1. Nb2Hg2O7 pyrochlore: DFT-r2SCAN (remark: has imaginary modes; without LO-TO splitting) maximum zone-center phonon frequency (no LO-TO splitting) 872 cm^-1
2. layered RhLiO2, hole transport: r2SCAN+SOC S (600 K, doping 1e+18 cm⁻³) 867 μV/K, S (600 K, doping 1e+19 cm⁻³) 669 μV/K, S (600 K, doping 1e+20 cm⁻³) 470 μV/K, S (600 K, doping 1e+21 cm⁻³) 273 μV/K
3. Cd2Au4Sr (I4/mmm, No. 139): DFT-r2SCAN transition temperature Tc calculated with μ* set to 0.10 0.00 K, transition temperature Tc calculated with μ* set to 0.16 0.00 K
4. sanbornite (barium disilicate), for T = 300 K: DFT-r2SCAN median group velocity of heat-carrying phonons along the direction of lowest thermal conductivity 2.1 km s⁻¹, median phonon lifetime (heat-carrying modes, minimum-κ direction) 10 ps